When monoclinic Sn2CdHgS4 (P2/m) is calculated with PET-OMat-S (machine-learned potential) (remark: doubtful: the cell and its end members may not have kept one structure), the energy of mixing from SnHgS2 and SnCdS2 in the P-3m1 structure is 108.0 meV/atom.